- hydroxylated anatase TiO2(001) at a terminal OH coverage of 4.7 nm⁻², surface Ti atom (bonded to 5 O, and to O of the adsorbate; 1.5 Å below the adsorbate-free surface's top heavy atom) beside the adsorbed product of the step O-Ti(OiPr)3* + H2O → O-Ti(OH)(OiPr)2* + iPrOH (earlier: Ti(OiPr)4 binds at O-H and loses OiPr as iPrOH), coverage = 0.78/nm2: PBEsol ΔSCF on r2SCAN+rVV10 geometries (remark: its lab check passed, but had no case like this; the real surface's full reconstruction is left out; its calibration, in a metal, may not carry over; the product may have lower forms; less sure for a transition metal in a compound) Ti 2p3/2 binding energy (referenced to the vacuum level of the adsorbate-free surface, calibrated to one measured line) 462.82 eV
- clean TiN(100) slab, surface Ti atom (bonded to 5 N, and to N of the adsorbate; 0.1 Å below the adsorbate-free surface's top heavy atom) beside intact adsorbed trimethyl(pyrrolidino)silane, coverage = 0.86/nm2: r2SCAN ΔSCF on r2SCAN+rVV10 geometries (remark: its lab check passed, but had no case like this; its calibration, in a metal, may not carry over) BE(Ti 2p3/2) relative to the Fermi edge with single-line experimental calibration 454.90 eV
- clean C54-TiSi2(001) slab, surface Ti atom (bonded to 8 Si, and to Cl of the adsorbate; 0.1 Å above the adsorbate-free surface's top heavy atom) beside intact adsorbed AlMe2Cl, coverage = 0.64/nm2: r2SCAN ΔSCF on r2SCAN+rVV10 geometries (remark: its lab check passed, but had no case like this; the thin slab distorts; the surface is metastable, as it has a lower form; its calibration, in a metal, may not carry over; at best metastable, as a reacted form is lower) BE(Ti 2p3/2) relative to the Fermi edge with single-line experimental calibration 454.10 eV
- TiN(001)/monoclinic HfO2(010)/TiN(001) capacitor, Ti atom (bonded to 1 O at 2.07 Å and 5 N at 2.08 to 2.14 Å; bonded to the added O; in the electrode's outer plane) at interstitial O (2.1 Å into the monoclinic HfO2(010) from the electrode's outer plane) in a stack: PBEsol ΔSCF on r2SCAN geometries (remark: atoms' shifts narrowly missed their lab check; one small model of the interface; the stack has a lower, rebuilt form; includes a wider rearrangement of the stack; atoms move off their sites) Ti 2p3/2 XPS peak position in binding energy (E_F = 0, calibrated to one measured peak) 455.77 eV, Ti 2p core-electron binding energy (CEBE) minus its mean inside the electrode without the defect 0.25 eV, ΔE_init(Ti 2p) relative to the mean binding energy inside the electrode of the defect-free cell 0.26 eV, screening term of ΔBE(Ti 2p) vs. avg. BE inside the electrode without the defect -0.01 eV
- amorphous HfO2 and amorphous SiO2 between TiN(001) electrodes with 1.7 more O per nm², added Ti atom (bonded to 5 O at 1.92 to 2.14 Å and 1 N at 2.00 Å; 2.1 Å into the amorphous HfO2 from the electrode's outer plane) at Ti on Hf's site (2.1 Å into the amorphous HfO2 from the electrode's outer plane) in a stack: LAK ΔSCF on r2SCAN geometries (remark: atoms' shifts narrowly missed their lab check; one small model of the interface; includes a wider rearrangement of the stack; a final state screened by an electron from the metal, up to 1 eV under the poorly screened one) Ti 2p3/2 XPS peak position in binding energy (E_F = 0, calibrated to one measured peak) 455.87 eV, Ti 2p core-electron binding energy (CEBE) minus its mean inside the electrode without the defect 0.87 eV
- a-ZrO2 between two TiN(001) contacts, Ti atom (bonded to 6 N at 2.09 to 2.13 Å; 4.2 Å into the electrode from the electrode's outer plane) in a stack: LAK ΔSCF on r2SCAN geometries (remark: atoms' shifts narrowly missed their lab check; one small model of the interface; the stack has a lower, rebuilt form) Ti 2p3/2 XPS peak position in binding energy (E_F = 0, calibrated to one measured peak) 455.01 eV, XPS binding-energy shift of Ti 2p referenced to the average line in the electrode's interior 0.02 eV
- monoclinic HfO2(001) between Ti3AlC(001) electrodes, Ti atom (bonded to 2 O at 2.11 to 2.48 Å and 3 Al at 2.75 to 3.00 Å; bonded to the added O; in the electrode's outer plane) at O on C's site (2.1 Å into the electrode from the electrode's outer plane) in a stack: PBEsol ΔSCF on r2SCAN geometries (remark: atoms' shifts narrowly missed their lab check; one small model of the interface; the stack's own moments are left out) Ti 2p3/2 XPS peak position in binding energy (E_F = 0, calibrated to one measured peak) 454.76 eV, Ti 2p core-electron binding energy (CEBE) minus its mean inside the electrode without the defect 0.18 eV, ΔE_init(Ti 2p) relative to the mean binding energy inside the electrode of the defect-free cell 0.53 eV, screening term of ΔBE(Ti 2p) vs. avg. BE inside the electrode without the defect -0.35 eV
- gaseous tetrakis(ethylmethylamido)titanium (Ti(NEtMe)4), Ti atom (bonded to 4 N), molecule in isolation: HSE06 ΔSCF on r2SCAN+rVV10 geometries (remark: its calibration, in a metal, may not carry over; less sure for a transition metal in a compound) Ti 2p3/2 core ionization energy (vacuum-level reference, calibrated using one measured peak) 460.46 eV
- amorphous Si3N4 with 4.3 NH2 and 4.3 NH per nm², Ti atom (bonded to 4 N, and to N of the surface) of intact adsorbed Ti(NMe2)4, coverage 0.86 per nm²: r2SCAN ΔSCF on r2SCAN+rVV10 geometries (remark: its lab check passed, but had no case like this; one small patch, and a learned potential made the glass; the surface is metastable, as it has a lower form; partly dissociated, with a bond stretched by over 18%; its calibration, in a metal, may not carry over; a bond of the surface opens; less sure, as electrons probably drifted into a level that the hole pulls down; less sure for a transition metal in a compound) Ti 2p3/2 binding energy (referenced to the vacuum level of the adsorbate-free surface, calibrated to one measured line) 460.36 eV
- a-Ta2O5 (4.7 OH/nm²), Ti atom (in C6H18N3Ti; bonded to 3 N, and to 3 O of the surface) of the adsorbed product of the step O-H* + Ti(NMe2)4 → O-Ti(NMe2)3* + HNMe2, coverage = 0.79/nm2: r2SCAN ΔSCF on r2SCAN+rVV10 geometries (remark: its lab check passed, but had no case like this; one small patch, and a learned potential made the glass; the surface is metastable, as it has a lower form; its calibration, in a metal, may not carry over; the product may have lower forms; less sure for a transition metal in a compound) Ti 2p3/2 binding energy (referenced to the vacuum level of the adsorbate-free surface, calibrated to one measured line) 461.07 eV
- gaseous titanium tetrachloride (TiCl4), Ti atom (bonded to 4 Cl), molecule in isolation: r2SCAN ΔSCF on r2SCAN+rVV10 geometries (remark: its calibration, in a metal, may not carry over; less sure for a transition metal in a compound) Ti 2p3/2 core ionization energy (vacuum-level reference, calibrated using one measured peak) 464.96 eV
- bare Mo(110) slab, Ti atom (in Cl3Ti; bonded to 3 Cl, and to 3 Mo of the surface) of the adsorbed product of the step TiCl4 → TiCl3* + Cl*, coverage = 0.89/nm2: r2SCAN ΔSCF on r2SCAN+rVV10 geometries (remark: its lab check passed, but had no case like this; its calibration, in a metal, may not carry over; the product may have lower forms; less sure for a transition metal in a compound) BE(Ti 2p3/2) relative to the Fermi edge with single-line experimental calibration 454.10 eV